[ωB97M-V without VV10//ωB97X-D3(BJ)] gaseous SiMe3(OAc), name: (acetato)trimethylsilane: dipole moment = 1.77 D
[scalar-relativistic r2SCAN] an isolated pair of neutral Ga and Nb atoms, lowest electronic state found, positive if the Nb end is positive: dipole moment at R = 0.3 Å = -0.29 D, dipole moment at R = 0.35 Å = 0.27 D, dipole moment at R = 0.4 Å = 4.22 D, dipole moment at R = 0.45 Å = 4.00 D, dipole moment at R = 0.5 Å = 3.27 D, dipole moment at R = 0.6 Å = 3.24 D
[scalar-relativistic r2SCAN] single gas-phase pair of neutral P and Cd atoms, most stable electronic state found, plus sign indicates excess positive charge on the Cd side: dipole moment at R = 2 Å = 3.65 D, dipole moment at R = 2.2 Å = 0.44 D, dipole moment at R = 2.4 Å = 0.72 D, dipole moment at R = 2.6 Å = 0.94 D
[ωB97M-V without VV10//ωB97X-D3(BJ)] gaseous WF4Cl, name: chlorotetrafluorotungsten: dipole moment = 0.08 D
[scalar-relativistic r2SCAN] an isolated pair of neutral Sc and Os atoms, lowest electronic state found, positive if the Os end is positive: dipole moment at R = 1.3 Å = -4.29 D, dipole moment at R = 1.4 Å = -4.62 D, dipole moment at R = 1.5 Å = -4.77 D, dipole moment at R = 1.6 Å = -4.84 D, dipole moment at R = 1.8 Å = -4.39 D, dipole moment at R = 2 Å = -4.80 D
[scalar-relativistic r2SCAN] single gas-phase pair of neutral Se and Cd atoms, most stable electronic state found, plus sign indicates excess positive charge on the Cd side: dipole moment at R = 0.3 Å = -1.70 D, dipole moment at R = 0.35 Å = -0.66 D, dipole moment at R = 0.4 Å = -2.21 D, dipole moment at R = 0.45 Å = -3.18 D, dipole moment at R = 0.5 Å = -0.86 D, dipole moment at R = 0.6 Å = 0.33 D
[PBE0-D3(BJ)] gaseous TaF4(SH): dipole moment = 0.94 D, HOMO level = -8.69 eV, theoretical frontier orbital energy gap = 5.89 eV, zero point energy = 48.9 kJ mol⁻¹, S°_298 = 383 J/(mol K), harmonic vibrational frequency of the most intense IR band = 645 cm⁻¹
[ωB97M-V without VV10//ωB97X-D3(BJ)] gaseous Cr(OH)2, name: dihydroxochromium: dipole moment = 0.60 D
[scalar-relativistic r2SCAN] single gas-phase pair of neutral Ar and Sn atoms, most stable electronic state found, plus sign indicates excess positive charge on the Sn side: dipole moment at R = 2 Å = -3.70 D, dipole moment at R = 2.2 Å = -3.01 D, dipole moment at R = 2.4 Å = -2.36 D, dipole moment at R = 2.6 Å = -1.80 D, dipole moment at R = 2.8 Å = -1.34 D, dipole moment at R = 3 Å = -0.98 D
[PBE0-D3(BJ)] gaseous CoMe(CO)4: dipole moment = 0.01 D, HOMO level = -7.48 eV, theoretical frontier orbital energy gap = 6.54 eV, zero point energy = 186.9 kJ mol⁻¹, S°_298 = 431 J/(mol K), harmonic vibrational frequency of the most intense IR band = 2126 cm⁻¹
[scalar-relativistic r2SCAN] single gas-phase pair of neutral Nb and Ag atoms, most stable electronic state found, plus sign indicates excess positive charge on the Ag side: dipole moment at R = 0.3 Å = -0.66 D, dipole moment at R = 0.35 Å = -2.90 D, dipole moment at R = 0.4 Å = -0.82 D, dipole moment at R = 0.45 Å = -1.46 D, dipole moment at R = 0.5 Å = -2.36 D, dipole moment at R = 0.6 Å = -4.59 D
[ωB97X-D3(BJ)] gaseous Ta(CH3CH(CH3)O)F4: dipole moment = 4.38 D
[ωB97M-V without VV10//ωB97X-D3(BJ)] gaseous MnMe(CO)3, name: tricarbonyl(methyl)manganese (remark: a ground state's spin is unsure): dipole moment = 1.82 D
[scalar-relativistic r2SCAN] single gas-phase pair of neutral Cr and Pb atoms, most stable electronic state found, plus sign indicates excess positive charge on the Pb side: dipole moment at R = 2.2 Å = -2.39 D, dipole moment at R = 2.4 Å = -2.08 D
[PBE0-D3(BJ)] gaseous As(NMe2)2: dipole moment = 0.79 D, HOMO level = -4.64 eV, theoretical frontier orbital energy gap = 2.89 eV, zero point energy = 429.8 kJ mol⁻¹, S°_298 = 423 J/(mol K), harmonic vibrational frequency of the most intense IR band = 2972 cm⁻¹
[ωB97M-V without VV10//ωB97X-D3(BJ)] gaseous AlH2(OH2), name: aquadihydridoaluminium: dipole moment = 4.18 D
[scalar-relativistic r2SCAN] single gas-phase pair of neutral Mg and Kr atoms, most stable electronic state found, plus sign indicates excess positive charge on the Kr side: dipole moment at R = 0.2 Å = -0.22 D, dipole moment at R = 0.25 Å = 0.15 D, dipole moment at R = 0.3 Å = 2.28 D, dipole moment at R = 0.35 Å = 2.63 D, dipole moment at R = 0.4 Å = 3.02 D, dipole moment at R = 0.45 Å = 3.22 D
[ωB97X-D3(BJ)] gaseous TiHI3: dipole moment = 0.35 D
[scalar-relativistic r2SCAN] an isolated pair of neutral Ti and Br atoms, lowest electronic state found, positive if the Br end is positive: dipole moment at R = 0.25 Å = 1.89 D, dipole moment at R = 0.3 Å = 1.53 D, dipole moment at R = 0.35 Å = 1.76 D, dipole moment at R = 0.4 Å = -0.40 D, dipole moment at R = 0.45 Å = -0.28 D, dipole moment at R = 0.5 Å = 0.06 D
[PBE0-D3(BJ)] gaseous NbCl4(NH2): dipole moment = 2.27 D, HOMO level = -8.74 eV, theoretical frontier orbital energy gap = 4.80 eV, zero point energy = 82.5 kJ mol⁻¹, S°_298 = 402 J/(mol K), harmonic vibrational frequency of the most intense IR band = 389 cm⁻¹
[ωB97M-V without VV10//ωB97X-D3(BJ)] gaseous TiH2, name: titanium dihydride: dipole moment = 3.30 D
[scalar-relativistic r2SCAN] single gas-phase pair of neutral Li and Si atoms, most stable electronic state found, plus sign indicates excess positive charge on the Si side: dipole moment at R = 2 Å = -4.96 D
[ωB97X-D3(BJ)] gaseous WO(NH2)(OH)Cl2: dipole moment = 4.10 D
[ωB97X-D3(BJ)] gaseous W(SiH2F)F5: dipole moment = 1.30 D